DFT results

antiperovskite Ni₃InN, aluminum incorporated on the indium sublattice, 1 of 8 replaced by r²SCAN => N(E) within ~0.4 eV of EF 0.385 states/eV per atom
Ba-Sr-Ca compound Ba₅Sr₄Ca₄ (P1̄), neutral barium vacancy (site 1 of 3), 26 atoms per supercell by PBEsol => N(E) within ~0.4 eV of EF 1.504 states/eV per atom
Nb-In compound Nb₂In₅ (P4/mbm) by PBEsol => N(E) within ~0.4 eV of EF 0.438 states/eV per atom, Hill-averaged shear modulus GH 63.15 GPa, E_Hill 157.4 GPa, elastic stiffness coefficient c11 175.3 GPa, elastic stiffness coefficient c12 64.49 GPa, elastic stiffness coefficient c13 55.64 GPa
Sr-Ga-Bi compound SrGaBi (Pnma) by vdW-DF3-opt1 => N(E) within ~0.4 eV of EF 0.201 states/eV per atom
BaSnZnSb₂ (barium tin zinc antimonide) (Cc), neutral tin antisite on the zinc site, 30 atoms per supercell by AM05 => N(E) within ~0.4 eV of EF 0.237 states/eV per atom
La₂Co₂B₃C (P1) by HLE17 (remark: doubtful: the average over energy may be far from the value at the Fermi level itself, and can even change the other way) => N(E) within ~0.4 eV of EF 0.668 states/eV per atom
V₃CoGaSe₈ (vanadium cobalt gallium selenide) (R3m), arsenic incorporated on the selenium sublattice (next to 1 Ga and 3 V), 1 of 16 replaced by r²SCAN (remark: doubtful: the average over energy may be far from the value at the Fermi level itself, and can even change the other way) => N(E) within ~0.4 eV of EF 0.263 states/eV per atom, spin polarization P close to the Fermi level 59.87 %
Rh-Ni-Al compound Rh₂Ni₅Al₇ (P2/m) by LDA => N(E) within ~0.4 eV of EF 0.433 states/eV per atom
Sr₃Ta₂TiO₉ (strontium tantalum titanium oxide) (P3̄m1), neutral tantalum vacancy, 30 atoms per supercell by HSEsol => N(E) within ~0.4 eV of EF 0.252 states/eV per atom
Sc-Hf-Ag compound ScHfAg₄ (P4/mmm), neutral scandium vacancy, 24 atoms per supercell by LDA => N(E) within ~0.4 eV of EF 0.553 states/eV per atom
In₂Al₂N₃Sb (Pm), carbon incorporated on the nitrogen sublattice (site 3 of 6), 1 of 12 replaced by HSE12 => N(E) within ~0.4 eV of EF 0.064 states/eV per atom
La₆AsP₂Te₃ (P1̄), selenium incorporated on the phosphorus sublattice, 1 of 8 replaced by HSE03 => N(E) within ~0.4 eV of EF 0.367 states/eV per atom
Sc2CS (P63/mmc), As substituting for S, 1 in 8 by HSE12s+SOC => N(E) within ~0.4 eV of EF 0.103 states/eV per atom
Hf-Co-Ni compound HfCoNi₄ (F4̄3m) by PBEsol => N(E) within ~0.4 eV of EF 1.286 states/eV per atom, spin polarization P close to the Fermi level -46.76 %, largest on-site spin moment 1.540 μB
Ca₂MgPt₄Ge₃ (calcium magnesium platinum germanide) (C222), copper incorporated on the platinum sublattice (site 2 of 3), 1 of 12 replaced by PBEsol (remark: doubtful: the cells may differ in a second way, such as a distortion that only some of them made, so their differences needn't come from the stated change) => N(E) within ~0.4 eV of EF 0.493 states/eV per atom
Fe₅Ge₃ (iron germanide) (P6₃/mcm), aluminum incorporated on the germanium sublattice, 1 of 12 replaced by optB86b-vdW => N(E) within ~0.4 eV of EF 0.959 states/eV per atom, spin polarization P close to the Fermi level -54.93 %, total magnetic moment per cell 33.95 μB, largest on-site spin moment 2.248 μB
Nb-Ni-Al compound Nb₂NiAl₃ (P6₃/mmc) by r²SCAN+rVV10 (remark: doubtful: the average over energy may be far from the value at the Fermi level itself, and can even change the other way) => N(E) within ~0.4 eV of EF 0.454 states/eV per atom
Hf-Pd-Sn compound HfPd₉Sn₂ (P4/mmm), aluminum incorporated on the tin sublattice, 1 of 4 replaced by LDA => N(E) within ~0.4 eV of EF 0.386 states/eV per atom
Pt₂Ge (platinum germanide) (P31m) by HSE06 (remark: doubtful) => N(E) within ~0.4 eV of EF 0.155 states/eV per atom
Ti₆In₂N (titanium indium nitride) (P3̄m1), neutral indium vacancy, 27 atoms per supercell by HISS => N(E) within ~0.4 eV of EF 0.757 states/eV per atom
ordered NbMoS₃.₅Se₀.₅ (Pm), antimony incorporated on the sulfur sublattice (site 2 of 7), 1 of 14 replaced by r²SCAN+D3(BJ) => N(E) within ~0.4 eV of EF 0.467 states/eV per atom
Y5Al3C4 (P4/mbm), Si substituting for C (next to 1 Al), 1 in 16 by r²SCAN+SOC => N(E) within ~0.4 eV of EF 0.285 states/eV per atom
Ca-La compound Ca₄La (R3̄m) by PBEsol => N(E) within ~0.4 eV of EF 1.361 states/eV per atom
BaAuZn₂Si (barium gold zinc silicide) (I4mm), indium incorporated on the zinc sublattice, 1 of 10 replaced by PBEsol => N(E) within ~0.4 eV of EF 0.386 states/eV per atom